Computed values

Sn_Ga near the a-Al₂O₃/a-InGa₃Zn₂O₈ interface (0.7 Å from interface 1 on the amorphous InGa₃Zn₂O₈ side) was studied in hybrid DFT (HSE06) (remark: one site in one model; one charge is only metastable; the glass itself may hold the carrier; this method missed its lab check), where its transition level above valence band of amorphous InGa3Zn2O8 (+1/0) equals 3.34 eV. Within TASK, a missing gallium atom with added H near the interface of amorphous HfO₂ on amorphous InGa₃Zn₂O₈ (3.0 Å from interface 1 on the amorphous InGa₃Zn₂O₈ side) (remark: one site in one model; a metastable level in HSE06; the glass itself may hold the carrier; the passivant doesn't stay bonded at the defect; includes a wider rearrangement of the stack; its depth differs with its charge; the same calculation in HSE06 missed its lab check) is found to have a transition level above valence band of amorphous InGa3Zn2O8 (+1/0) of 1.73 eV.